DFT results

r²SCAN+rVV10 run on clean (100)-oriented TiN surface, 1,3-diisopropylimidazol-2-ylidene adsorbed, slab cell with a surface area of 1.16 nm² (remark: crowded by its periodic images) finished: shortest adsorbate–surface C–Ti distance (C of the adsorbate, Ti of the surface) = 2.41 Å, sum of the Bader net atomic charges over the adsorbed molecule = -0.06 e